4H-SiC, pair made of C-site B and C-site O, 4H polytype, charge 0, spin 1/2, on the hexagonal site of C and the quasi-cubic site of C, about Cs symmetry, nucleus: Si with 4 C at 1.86 to 1.90 Å, 3.09 Å from the atom with the most spin, mean of 2 alike; DD-PBE0 on HSE06 geometries (remark: the isotropic part lacks core polarization); isotropic ²⁹Si hyperfine coupling a -29.1 MHz; axial ²⁹Si hyperfine coupling b (A∥ = a + 2b) -1.15 MHz
single H trapped at an O vacancy in amorphous Ga–Zn–O with an Ga:Zn cation ratio of 1:1, charge +1, with H bonded to Ga at 1.65 Å, Zn at 1.78 Å, and 2.78 Å from the nearest O; DFT-r2SCAN (remark: a learned potential made the glass; this method's wavenumbers just missed their lab check); highest harmonic wavenumber of H 1600 cm-1; Bader charge of H -0.44 e
gas-phase dissociative ionization e⁻ + SiMe2(NH2) → SiMe2 + NH2⁺ + 2 e⁻; PBE0-D3(BJ)//ωB97X-D3(BJ) (remark: not checked against measurements); thermochemical threshold energy at 0 K 14.63 eV
gas-phase dissociative electron attachment e⁻ + GeHMeCl2 → GeHMeCl + Cl⁻; r²SCAN-D4//ωB97X-D3(BJ) (remark: not checked against measurements); thermochemical threshold energy at 0 K 0.56 eV
gas-phase dissociation SiI(OMe)2⁻ → SiI(OMe)⁻ + OCH3; ωB97M-V//ωB97X-D3(BJ) (remark: not checked against measurements); dissociation energy at 0 K 4.52 eV
atomic Mo adsorbed on Mo/N-terminated β-Mo2N(001); rev-vdW-DF2; net Bader charge on the adsorbate -0.07 e; work function change on adsorption (one adsorbate per 1.08 nm²) -0.25 eV; highest harmonic wavenumber of the adsorbate 172 cm-1
WSi2 in I4/mmm, tetragonal, Li diffusion by exchange with a vacancy, on Si's site, paired with a vacancy of Si, rich limits set by the pure elements or spontaneous vacancies, ignoring other compounds; PBEsol on r²SCAN geometries (remark: the same calculation in r2SCAN missed its lab check; may not be converged with the cell's size; diffusion in real samples may be far faster); activation energy of diffusion with equilibrium vacancies (W-rich) 2.50 eV; activation energy of diffusion with equilibrium vacancies (Si-rich) 3.17 eV
gaseous CH3N(CH3)CHCHN(CH3)CH3, 10 Pa in 100 Pa of N2; unimolecular rate theory on r²SCAN-D4//PBE0-D3(BJ) (remark: the same calculation in ωB97M-V missed its lab check on main-group rates; faster routes may be missing); log10 of an upper bound on the total one-step unimolecular decomposition rate in s⁻¹ (100 °C) -8.9; log10 of an upper bound on the total one-step unimolecular decomposition rate in s⁻¹ (200 °C) -2.8; log10 of an upper bound on the total one-step unimolecular decomposition rate in s⁻¹ (300 °C) 1.1; log10 of an upper bound on the total one-step unimolecular decomposition rate in s⁻¹ (400 °C) 3.8; temperature at which an upper bound on the total one-step unimolecular decomposition rate reaches 0.01 s⁻¹ 220 °C
low-density amorphous structure of InGaZnO4 at 5.53 grams per cubic centimetre, O atom (bonded to 1 In, 2 Ga and 1 Zn; 3.68 Å from the defect) at interstitial H (charge -1; as a hydroxyl; nearest metals Ga at 2.4 Å, Ga at 2.5 Å, Zn at 2.5 Å, Zn at 2.7 Å and In at 2.9 Å); HSE06 on r²SCAN geometries (remark: such values missed their lab check; a learned potential made the glass; metals trap two of the electrons, and in HSE06 such forms are almost never as stable as charge +1; includes a lasting rearrangement of the glass); quadrupole coupling C_Q of ¹⁷O 1.93 MHz
Ca and Hf co-doped wurtzite GaN (8.33% and 8.33% of cation sites, respectively), stress-free, one quasi-random Ga40Ca4Hf4N48 cell, single domain; r²SCAN+rVV10 (remark: this method missed its lab check); piezoelectric constant d33 5.6 pm/V; piezoelectric constant d31 -2.5 pm/V; piezoelectric constant d15 -4.1 pm/V; piezoelectric constant d33,f of a clamped film (along c) 3.76 pm/V
bcc Mo(110)/TiN(111)/bcc Mo(110) junction with 15 atomic layers of N-terminated rock-salt TiN, listed from the bottom up, matched at 10:9:10 surface cells, strained by up to 0.9%, close-packed rows parallel; RPBE (remark: the same calculation in r2SCAN missed its lab check; an idealized interface); work of adhesion (between the TiN and the upper Mo) 3.85 J/m²
m-HfO2, pair made of O-site C and O-site C, charge +1, spin 1/2, on the O site with 3 Hf at a mean 2.08 Å and the O site with 3 Hf at a mean 2.08 Å, about C1 symmetry, nucleus: Hf with 5 O at 2.08 to 2.18 Å and 2 C at 2.22 to 2.29 Å, 2.29 Å from the atom with the most spin; DFT-HSE06 (remark: hardly checked against measurements for such a metal; the orbital term is left out, and may be large; the isotropic part lacks core polarization); principal ¹⁷⁷Hf hyperfine value (smallest in size) 6.48 MHz; principal ¹⁷⁷Hf hyperfine value (middle in size) -35.4 MHz; principal ¹⁷⁷Hf hyperfine value (largest in size) -47.5 MHz
phosphorus-doped oxide (PSG) with 1 P per 8 Si (Si32P4O74 cell), one He atom, at one cell's lowest site, centred 3.04 Å from the nearest atom of the undisturbed glass, closest contact He to O 3.05 Å, at rest; r²SCAN+rVV10 (remark: the glass is a bond-switching model); harmonic wavenumber of the guest with the glass held still (highest mode) 100 cm-1; harmonic wavenumber of the guest with the glass held still (2nd highest mode) 60 cm-1
amorphous Al2O3 with a surface F coverage of 7.2 nm⁻², band of the Al-F stretch of F bonded to Al (the higher in wavenumber of 2 such; one mode per cell), 1.1 nm² cell; DFT-PBEsol (remark: not checked against measurements; one small patch, and a learned potential made the glass; rough, from few k-points); infrared intensity (per cell, summed over both in-plane directions) 130 km/mol
NH3 adsorbed on bare β-Si3N4(0001), coverage 0.67 per nm², intact; CCSD(T)-corrected RPA+rSE//r²SCAN+rVV10 (remark: not checked against measurements; the surface is metastable, as it has a lower form); adsorption energy (negative if bound) -2.89 eV
amorphous form of AlF3, reaction Al(PMe3)* + 3 F* → Al vacancy + AlF3(PMe3)(g) at a top Al atom (originally bonded to 5 F), 1.39 nm² cell; HSE06-D3(BJ)//r²SCAN+rVV10 (remark: not checked against measurements; a state may be metastable; one site of one small amorphous model); desorption energy of the etch product 3.48 eV